Calculated properties

- strontium indium nitride SrInN in P4/nmm: r2SCAN net spin moment 0.00 μB per atom
- Sc-Pd-Au compound ScPd4Au4 in I4/mmm: r2SCAN density ρ 14.17 g/cm^3, signed distance to the hull of all other phases (positive above) 7 meV per atom, cohesive energy 4.25 eV/atom, electronic DOS g(E_F) 0.33 per eV per atom
- copper indium oxide Cu2InO4 in I41/a: r²SCAN+rVV10 density ρ 7.11 g/cm^3, signed distance to the hull of all other phases (positive above) -11 meV per atom, cohesive energy 4.35 eV/atom
- magnesium zirconium oxide Mg2ZrO4 in C2/m, Al interstitial: r²SCAN, against HSE06's band edges donor level below the CBM 0.55 eV, defect acceptor level above the valence band edge 5.01 eV, depth of the deepest CTL from the closest band edge 1.52 eV
- Ru4Ir3 in P63/m, (0001) surface: RPBE E_ads(N) from RPBE -0.69 eV
- CdSc2S4 thiospinel, neutral Cd vacancy defect: r2SCAN net magnetic moment of the vacancy supercell relative to the pristine supercell 0.00 μB
- Sr5Ge2N6 in C2/c, anion: N: r2SCAN ΔE_rxn for hydrolytic decomposition yielding NH3 -3.20 eV per H₂O
- thortveitite-type cadmium pyroarsenate in C2/m: HSE06 with spin-orbit coupling where it matters, over all directions electron effective mass m* 0.32 mₑ
- actinium tin telluride Ac2SnTe in I41/amd, (101) surface: r²SCAN+rVV10 E_surf 0.78 J/m^2
- Ti-Nb-Mo compound Ti2NbMo2 in I4/mmm: r2SCAN theoretical E_gap 0.00 eV
- La-Ir-Al compound LaIr3Al2 in P6/mmm: r2SCAN formation enthalpy -0.92 eV/atom
- cesium scandium telluride CsSc3Te4 in P-3m1: r2SCAN average volume per atom 31.1 Å³ per atom
- Be2Sn2As3P in C2: HSE06 with spin-orbit coupling where it matters, at 300 K HSE06 density-of-states hole mass m_dh 0.29 mₑ
- Sr-Au-Cd compound SrAu4Cd2 in I4/mmm: r2SCAN formation enthalpy -0.51 eV/atom
- Ta-Ni compound Ta2Ni5 in Ibam, (110) surface, spin-restricted: r2SCAN E_surf 2.35 J/m^2
- La-Pd compound La3Pd4 in R-3: PBEsol bulk modulus B 83 GPa